Calculated properties

DFT-r2SCAN predicts that orthorhombic LaIrIn3 [Pnma] has a ΔEf of -0.59 eV atom⁻¹.
DFT-r2SCAN predicts that orthorhombic SbO2(OH) [Fdd2] has a ΔEf of -1.28 eV atom⁻¹.
DFT-r2SCAN gives hexagonal Zr4InC2As [P-6m2] a ΔEf of -0.97 eV atom⁻¹.
DFT-r2SCAN gives tetragonal MgNi12Ga3 [P4/mmm] a ΔEf of -0.22 eV atom⁻¹.
r2SCAN+U gives monoclinic LaMgNiFeO6 [Pc] a ΔEf of -2.18 eV atom⁻¹.
DFT-r2SCAN predicts that Rh2Pt [Immm] has a ΔEf of -0.02 eV atom⁻¹.
DFT-r2SCAN gives trigonal CaRh2O6 [P-31m] a ΔEf of -1.32 eV atom⁻¹.
DFT-r2SCAN predicts that rhombohedral Bi3CmRu4O14 [R-3m] has a ΔEf of -1.49 eV atom⁻¹.
r2SCAN+U+rVV10 gives monoclinic BiMnBr5 [C2/c] a ΔEf of -0.91 eV atom⁻¹.
DFT-r2SCAN predicts that Hf3NiRu2 [P4/mmm] has a ΔEf of -0.68 eV atom⁻¹.
DFT-r2SCAN predicts that triclinic VO2F (vanadium dioxyfluoride) [P1] has a ΔEf of -2.61 eV atom⁻¹.
DFT-r2SCAN gives rhombohedral Y3Ni8Sn [R3m] a ΔEf of -0.35 eV atom⁻¹.